Task: estimate the r²SCAN result for monoclinic Tl2U3OsO12 (Cm, No. 8).
Answer: electrons per atom (filled shells, Tl 6s) 1.9, band centre from the Fermi level (filled shells, Tl 6s) -4.55 eV, electrons per atom (filled shells, Tl 6p) 0.4, band centre from the Fermi level (filled shells, Tl 6p) -3.93 eV, electrons per atom (filled shells, U 6d) 1.6 and band centre from the Fermi level (filled shells, U 6d) -4.94 eV

Task: estimate the r²SCAN result for orthorhombic Pd8Bi2Sb (Immm, No. 71).
Answer: electrons per atom (filled shells, Pd 4d) 9.4, band centre from the Fermi level (filled shells, Pd 4d) -2.89 eV, electrons per atom (filled shells, Bi 6s) 1.7, band centre from the Fermi level (filled shells, Bi 6s) -11.32 eV, electrons per atom (filled shells, Bi 6p) 3.1 and band centre from the Fermi level (filled shells, Bi 6p) -3.95 eV

Q: What does r²SCAN give for orthorhombic BaZn3Al2 (Cmcm, No. 63)?
A: The electrons per atom (filled shells, Ba 5p) is 6.0, the band centre from the Fermi level (filled shells, Ba 5p) is -14.08 eV, the electrons per atom (filled shells, Zn 3d) is 10, the band centre from the Fermi level (filled shells, Zn 3d) is -7.98 eV, the electrons per atom (filled shells, Al 3p) is 3.1 and the band centre from the Fermi level (filled shells, Al 3p) is -3.65 eV.

Task: estimate the r²SCAN result for Pd2InGa (P21).
Answer: electrons per atom (filled shells, Pd 4d) 9.3, band centre from the Fermi level (filled shells, Pd 4d) -3.22 eV, electrons per atom (filled shells, In 5s) 1.0, band centre from the Fermi level (filled shells, In 5s) -6.16 eV, electrons per atom (filled shells, In 5p) 2.0 and band centre from the Fermi level (filled shells, In 5p) -3.77 eV

Q: What does r²SCAN give for triclinic RaCdAs2O7 (P-1, No. 2)?
A: The electrons per atom (filled shells, Cd 4d) is 9.9, the band centre from the valence band top (filled shells, Cd 4d) is -5.85 eV, the electrons per atom (filled shells, As 4s) is 0.5, the band centre from the valence band top (filled shells, As 4s) is -8.27 eV, the electrons per atom (filled shells, As 4p) is 1.2 and the band centre from the valence band top (filled shells, As 4p) is -4.40 eV.

Task: estimate the r²SCAN result for cubic Y3Pd20Ge6 (Fm-3m, No. 225).
Answer: electrons per atom (filled shells, Ge 4p) 2.8 and band centre from the Fermi level (filled shells, Ge 4p) -4.25 eV

Task: estimate the r²SCAN result for monoclinic La4ZnC (C2/c, No. 15).
Answer: electrons per atom (filled shells, C 2p) 3.0 and band centre from the Fermi level (filled shells, C 2p) -2.04 eV

Task: estimate the r²SCAN result for hexagonal Sc2CoNi3 (P63/mmc, No. 194).
Answer: electrons per atom (filled shells, Sc 3d) 2.0, band centre from the Fermi level (filled shells, Sc 3d) -2.23 eV, electrons per atom (filled shells, Co 3d) 7.8, band centre from the Fermi level (filled shells, Co 3d) -2.50 eV, electrons per atom (filled shells, Ni 3d) 8.8 and band centre from the Fermi level (filled shells, Ni 3d) -2.18 eV

Q: What does r²SCAN give for monoclinic Zr2Mn4Ga3C3 (C2/c, No. 15)?
A: The electrons per atom (filled shells, Ga 4p) is 2.4, the band centre from the Fermi level (filled shells, Ga 4p) is -3.80 eV, the electrons per atom (filled shells, C 2p) is 3.4 and the band centre from the Fermi level (filled shells, C 2p) is -4.28 eV.

Q: What does r²SCAN give for rhombohedral CdZnS2 (R3m, No. 160)?
A: The electrons per atom (filled shells, Cd 4d) is 10, the band centre from the valence band top (filled shells, Cd 4d) is -7.69 eV, the electrons per atom (filled shells, Zn 3d) is 10, the band centre from the valence band top (filled shells, Zn 3d) is -6.15 eV, the electrons per atom (filled shells, S 3p) is 5.2 and the band centre from the valence band top (filled shells, S 3p) is -2.34 eV.

Task: estimate the r²SCAN+rVV10 result for α-Tl2Te2O5.
Answer: electrons per atom (filled shells, Tl 6s) 1.8, band centre from the valence band top (filled shells, Tl 6s) -3.29 eV, electrons per atom (filled shells, Tl 6p) 0.7, band centre from the valence band top (filled shells, Tl 6p) -2.95 eV, electrons per atom (filled shells, Te 5s) 1.4 and band centre from the valence band top (filled shells, Te 5s) -8.73 eV

Task: estimate the r²SCAN result for tetragonal Sc2MgHfN (P4/mmm, No. 123).
Answer: electrons per atom (filled shells, Sc 3d) 1.9, band centre from the Fermi level (filled shells, Sc 3d) -1.59 eV, electrons per atom (filled shells, Hf 5d) 3.1, band centre from the Fermi level (filled shells, Hf 5d) -1.78 eV, electrons per atom (filled shells, N 2p) 4.2 and band centre from the Fermi level (filled shells, N 2p) -4.60 eV

Task: estimate the r²SCAN result for tetragonal Y2MgCo (P4/mmm, No. 123).
Answer: electrons per atom (filled shells, Y 4d) 2.4, band centre from the Fermi level (filled shells, Y 4d) -1.57 eV, electrons per atom (filled shells, Co 3d) 7.8 and band centre from the Fermi level (filled shells, Co 3d) -2.02 eV

Q: What does r²SCAN give for beta-niobium subcarbide?
A: The electrons per atom (filled shells, Nb 4d) is 4.0, the band centre from the Fermi level (filled shells, Nb 4d) is -2.48 eV, the electrons per atom (filled shells, C 2p) is 3.2 and the band centre from the Fermi level (filled shells, C 2p) is -4.01 eV.

Task: estimate the r²SCAN+U+rVV10 result for triclinic V3OF11 (P1, No. 1).
Answer: electrons per atom (filled shells, V 3d) 2.7, band centre from the valence band top (filled shells, V 3d) -4.22 eV, electrons per atom (filled shells, O 2p) 4.5, band centre from the valence band top (filled shells, O 2p) -3.47 eV, electrons per atom (filled shells, F 2p) 5.5 and band centre from the valence band top (filled shells, F 2p) -3.90 eV

Q: What does r²SCAN+rVV10 give for rhombohedral cadmium(II) chloride (R-3m, No. 166)?
A: The electrons per atom (filled shells, Cd 4d) is 10, the band centre from the valence band top (filled shells, Cd 4d) is -6.41 eV, the electrons per atom (filled shells, Cl 3p) is 5.6 and the band centre from the valence band top (filled shells, Cl 3p) is -1.41 eV.

Q: What does r²SCAN give for Pd2AgBi (Fm-3m)?
A: The electrons per atom (filled shells, Pd 4d) is 9.5, the band centre from the Fermi level (filled shells, Pd 4d) is -2.71 eV, the electrons per atom (filled shells, Ag 4d) is 9.9, the band centre from the Fermi level (filled shells, Ag 4d) is -4.66 eV, the electrons per atom (filled shells, Bi 6s) is 1.8 and the band centre from the Fermi level (filled shells, Bi 6s) is -11.18 eV.

Task: estimate the r²SCAN result for Pt2BiTe (P-6m2).
Answer: electrons per atom (filled shells, Te 5s) 1.9, band centre from the Fermi level (filled shells, Te 5s) -12.05 eV, electrons per atom (filled shells, Te 5p) 4.1 and band centre from the Fermi level (filled shells, Te 5p) -4.21 eV

Q: What does r²SCAN give for La2Zn4GaGe3 (P-4m2)?
A: The electrons per atom (filled shells, Ge 4p) is 3.5 and the band centre from the Fermi level (filled shells, Ge 4p) is -3.42 eV.

Task: estimate the r²SCAN result for monoclinic Y2IrAl (P21/m, No. 11).
Answer: electrons per atom (filled shells, Y 4d) 2.0, band centre from the Fermi level (filled shells, Y 4d) -2.02 eV, electrons per atom (filled shells, Ir 5d) 8.1, band centre from the Fermi level (filled shells, Ir 5d) -2.74 eV, electrons per atom (filled shells, Al 3p) 2.3 and band centre from the Fermi level (filled shells, Al 3p) -2.22 eV

Task: estimate the r²SCAN+rVV10 result for monoclinic TlAgZrSe3 (P21/m, No. 11).
Answer: electrons per atom (filled shells, Se 4p) 4.6 and band centre from the valence band top (filled shells, Se 4p) -2.63 eV

Q: What does r²SCAN+rVV10 give for Cs2PbCe2Se6 (C2/m)?
A: The electrons per atom (filled shells, Cs 5p) is 6.0, the band centre from the valence band top (filled shells, Cs 5p) is -8.03 eV, the electrons per atom (filled shells, Pb 6s) is 1.9, the band centre from the valence band top (filled shells, Pb 6s) is -6.41 eV, the electrons per atom (filled shells, Pb 6p) is 1.6 and the electrons per atom (filled shells, Ce 5d) is 2.1.

Q: What does r²SCAN give for Y2Au6Ga (P-3m1)?
A: The electrons per atom (filled shells, Ga 4p) is 2.7 and the band centre from the Fermi level (filled shells, Ga 4p) is -3.66 eV.

Q: What does r²SCAN give for AgTeO4 (Cccm)?
A: The electrons per atom (filled shells, Ag 4d) is 9.4, the band centre from the valence band top (filled shells, Ag 4d) is -3.11 eV, the electrons per atom (filled shells, Te 5s) is 0.8, the band centre from the valence band top (filled shells, Te 5s) is -10.74 eV, the electrons per atom (filled shells, Te 5p) is 1.3 and the band centre from the valence band top (filled shells, Te 5p) is -6.53 eV.